orthorhombic Sr₃LiPd₃ (space group Cmcm) was studied in DFT-r2SCAN, where its volume equals 25.4 A^3/atom.

Co7Au (space group Fm-3m) was studied in SevenNet-0 (machine-learned potential) (remark: doubtful: the cell is unstable against strain in DFT), where its bulk elastic modulus equals 185 GPa.